Calculated properties

β-Ga2O3 (C2/m) with Ce on 2.5% of the Ga sites (9.5×10²⁰ cm⁻³), periodic array of neutral dopants, site beside 6 O, at the undoped r2SCAN lattice, no spin-orbit coupling / TASK on r2SCAN geometries (remark: not checked against measurements; dopant states pin the Fermi level, so the carrier count is an estimate) / rigid-band E_F − E_CBM of the pure host at equal electron concentration 0.443 eV / DOS(E_F) of the pristine host under equivalent rigid-band electron doping 9.2e+20 per eV per cm³
InP (F-43m) with S replacing 3.7% of the P atoms (7.3×10²⁰ cm⁻³), periodically repeated neutral impurity, at the pure host's r2SCAN+rVV10 lattice constants, SOC not included / LAK on r2SCAN geometries (remark: not checked against measurements; the sampled k-points may miss some valleys) / ε_F − ε_c for the undoped host with a jellium background at matched electron concentration 0.838 eV
InGaZnO4 (space group R3m) doped with 3.1×10²¹ cm⁻³ Sc on 25% of the Zn sites, crystal with separate Ga and Zn layers, neutral dopants in a periodic supercell, undoped r2SCAN lattice parameters, without SOC / LAK on r2SCAN geometries (remark: not checked against measurements) / rigid-band E_F − E_CBM of the pure host at equal electron concentration 1.952 eV / DOS(E_F) of the pristine host under equivalent rigid-band electron doping 3.4e+21 per eV per cm³
InGaZnO4 (R3m) with Ta on 6.25% of the In sites (7.7×10²⁰ cm⁻³), crystal with Ga and Zn in separate layers, periodic array of neutral dopants, at the undoped r2SCAN lattice, no spin-orbit coupling / DFT-r2SCAN (remark: not checked against measurements; the Fermi level is uncertain) / Fermi energy E_F above the conduction-band minimum (CBM) 1.374 eV
InGaZnO4 (space group R3m) with 6.25% Sn substitution on the Ga sublattice (7.7×10²⁰ cm⁻³), crystal with separate Ga and Zn layers, neutral dopants in a periodic supercell, undoped r2SCAN lattice parameters, without SOC / DFT-r2SCAN (remark: not checked against measurements) / ε_F − ε_c for the undoped host with a jellium background at matched electron concentration 1.003 eV
β-Ga2O3 (C2/m) with Cl on 5.56% of the O sites (3.2×10²¹ cm⁻³), periodic array of neutral dopants, site beside 3 Ga (1 of them tetrahedral), at the undoped r2SCAN lattice, no spin-orbit coupling / DFT-r2SCAN (remark: not checked against measurements) / rigid-band E_F − E_CBM of the pure host at equal electron concentration 1.895 eV / DOS(E_F) of the pristine host under equivalent rigid-band electron doping 3.6e+21 per eV per cm³
heavily phosphorus-doped 4H-SiC (P6_3mc) with 1.56% silicon-site substitution (7.6×10²⁰ cm⁻³), periodic neutral impurity centers of 3m symmetry, pseudo-cubic site with a first shell of 4 C, pristine r2SCAN lattice vectors, non-SOC calculation / TASK on r2SCAN geometries (remark: not checked against measurements; another form is close in energy, and other methods may prefer it) / rigid-band E_F − E_CBM of the pure host at equal electron concentration 0.336 eV / DOS(E_F) of the pristine host under equivalent rigid-band electron doping 5.2e+21 per eV per cm³
InGaZnO4 (R3m) with Hf on 25% of the Zn sites (3.1×10²¹ cm⁻³), crystal with Ga and Zn in separate layers, periodic array of neutral dopants, at the undoped r2SCAN lattice, no spin-orbit coupling / LAK on r2SCAN geometries (remark: not checked against measurements) / rigid-band E_F − E_CBM of the pure host at equal electron concentration 2.663 eV / DOS(E_F) of the pristine host under equivalent rigid-band electron doping 5.5e+21 per eV per cm³